First-principles data

The band of the Hf-O stretch of OH bonded to Hf (one mode per cell) at the reacting site after the step O-H* + RuCp2 → O-Ru(C5H5)* + CpH on hydroxylated m-HfO2(-111) (2.3 terminal OH and 2.3 μ-OH per nm²) (1.3 nm² cell) was studied in r2SCAN+rVV10 (remark: the product may have lower forms), where its mean length of the stretching bonds equals 2.027 Å and its Cartesian force constant between the bond's two atoms (along the bond) equals 13.0 eV/Å².